[r2SCAN] a-InGaZnO4 at a low density of 4.75 g/cm³, Zn atom (neighbours O at 1.88, 1.91 and 1.96 Å; H at 1.57 Å; nearest metal Ga at 2.86 Å; 1.57 Å from the defect) at interstitial H (charge 0; as H on metal; nearest metals Zn at 1.6 Å, Ga at 3.5 Å, Ga at 4.1 Å, Ga at 4.2 Å and In at 4.4 Å) (remark: a learned potential made the glass; this form is never the stable one in HSE06): net s spin on the atom (in its PAW sphere) = -0.014 electrons, net p spin on the atom (in its PAW sphere) = 0.023 electrons, net d spin on the atom (in its PAW sphere) = 0.145 electrons
[HSE06 on r2SCAN geometries] amorphous ternary oxide containing indium and gallium in a mole ratio of 1 to 1, In atom (neighbours O at 2.09, 2.11, 2.16, 2.18 and 2.28 Å; H at 2.44 Å; nearest metal Ga at 3.14 Å; 2.11 Å from the defect) at an O vacancy holding two H (charge +1; as H2; the missing O was bonded to 1 In and 2 Ga; nearest metals Ga at 1.8 Å, In at 2.1 Å, Ga at 3.0 Å, Ga at 3.0 Å and Ga at 3.2 Å) (remark: a learned potential made the glass; it may ionize in a larger cell; this form is never the stable one in HSE06): net s spin on the atom (in its PAW sphere) = 0.046 electrons, net p spin on the atom (in its PAW sphere) = 0.034 electrons, net d spin on the atom (in its PAW sphere) = 0.010 electrons
[r2SCAN] amorphous Ga-Zn oxide (Ga:Zn = 5:1), Zn atom (neighbours O at 1.91, 2.00 and 2.08 Å; nearest metal Ga at 2.77 Å; 3.38 Å from the defect) at an O vacancy holding one H (charge 0; as H on metal; the missing O was bonded to 3 Ga; nearest metals Ga at 1.8 Å, Ga at 1.9 Å, Ga at 2.8 Å, Ga at 2.9 Å and Zn at 3.4 Å) (remark: a learned potential made the glass; the structure isn't a minimum in HSE06; this form is never the stable one in HSE06): net s spin on the atom (in its PAW sphere) = 0.061 electrons, net p spin on the atom (in its PAW sphere) = 0.051 electrons, net d spin on the atom (in its PAW sphere) = 0.006 electrons
[LAK on r2SCAN geometries] amorphous In-Ga-Zn oxide (In:Ga:Zn = 5:1:3), O atom (neighbours Ga at 1.88 Å (which has 3 O), Ga at 1.91 Å (4 O), Zn at 2.10 Å (5 O), In at 2.33 Å (5 O); 2.9 Å from the defect) at an O vacancy (charge +1; the missing O was bonded to 1 Ga and 2 Zn; nearest metals Ga at 1.8 Å, Zn at 2.0 Å, Zn at 2.2 Å, In at 2.9 Å and Ga at 3.4 Å) (remark: a learned potential made the glass; this form is never the stable one in HSE06): net s spin on the atom (in its PAW sphere) = 0.004 electrons, net p spin on the atom (in its PAW sphere) = 0.040 electrons
[HSE06 on r2SCAN geometries] amorphous-phase Ga2O3, O atom (neighbours Ga at 1.86 Å (which has 4 O), Ga at 1.92 Å (4 O), Ga at 1.99 Å (5 O); 2.9 Å from the defect) at an O vacancy (charge +1; the missing O was bonded to 3 Ga; nearest metals Ga at 1.7 Å, Ga at 2.0 Å, Ga at 2.3 Å, Ga at 3.3 Å and Ga at 3.3 Å) (remark: a learned potential made the glass; this form is never the stable one in HSE06): net s spin on the atom (in its PAW sphere) = 0.007 electrons, net p spin on the atom (in its PAW sphere) = 0.045 electrons
[HSE06 on r2SCAN geometries] amorphous ternary oxide containing indium and zinc in a mole ratio of 1 to 2, Zn atom (neighbours O at 1.96, 1.96, 2.00 and 2.00 Å; H at 1.69 Å; nearest metal Zn at 2.96 Å; 1.69 Å from the defect) at interstitial H (charge 0; as H on metal; nearest metals Zn at 1.7 Å, In at 2.1 Å, In at 2.5 Å, Zn at 2.9 Å and Zn at 3.0 Å) (remark: a learned potential made the glass; the structure isn't a minimum in HSE06; this form is never the stable one in HSE06): net s spin on the atom (in its PAW sphere) = -0.014 electrons, net p spin on the atom (in its PAW sphere) = -0.007 electrons, net d spin on the atom (in its PAW sphere) = 0.085 electrons
[HSE06 on r2SCAN geometries] amorphous oxide with a metal composition of In:Ga:Zn = 2:3:1, H atom (neighbours In at 1.80 Å (which has 4 O), Zn at 1.92 Å (4 O); nearest O at 2.66 and 2.70 Å) at an O vacancy holding one H (charge 0; as H on metal; the missing O was bonded to 1 In, 1 Ga and 1 Zn; nearest metals In at 1.9 Å, Zn at 2.1 Å, Ga at 2.3 Å, In at 3.3 Å and In at 3.4 Å) (remark: a learned potential made the glass; it may ionize in a larger cell; this form is never the stable one in HSE06): net s spin on the atom (in its PAW sphere) = 0.048 electrons
[HSE06 on r2SCAN geometries] amorphous oxide with a metal composition of In:Ga:Zn = 2:1:1, Ga atom (neighbours O at 1.85, 1.89, 2.01 and 2.16 Å; nearest metal In at 3.00 Å; 1.78 Å from the defect) with the most spin in its sphere at an O vacancy (charge +1; the missing O was bonded to 1 In, 1 Ga and 1 Zn; nearest metals Ga at 1.8 Å, In at 2.3 Å, Zn at 2.6 Å, Ga at 3.4 Å and Zn at 3.5 Å) (remark: a learned potential made the glass; it may ionize in a larger cell; this form is never the stable one in HSE06): net s spin on the atom (in its PAW sphere) = 0.097 electrons, net p spin on the atom (in its PAW sphere) = 0.083 electrons, net d spin on the atom (in its PAW sphere) = 0.005 electrons